DFT results

| Crystal | Symmetry | Case | Theory | Remark | Result |
|---|---|---|---|---|---|
| NaClO4·2H2O | P-1, No. 2 | - | r2SCAN+rVV10 | - | vibrational free energy at 50 K 157 meV per atom; vibrational free energy at 100 K 155 meV per atom; vibrational free energy at 200 K 144 meV per atom; vibrational free energy at 298 K 128 meV per atom; vibrational free energy at 600 K 51 meV per atom; vibrational free energy at 1000 K -98 meV per atom |
| Li4(OH)3Cl | P21/m, No. 11 | holes | HSE06+SOC | The holes are so heavy that they may hop rather than move in bands, which the calculation assumes | Seebeck coefficient (1e+18 cm⁻³ doping, 300 K) 755 μV K⁻¹; Seebeck coefficient (1e+19 cm⁻³ doping, 300 K) 557 μV K⁻¹; Seebeck coefficient (1e+20 cm⁻³ doping, 300 K) 362 μV K⁻¹; Seebeck coefficient (1e+21 cm⁻³ doping, 300 K) 186 μV K⁻¹ |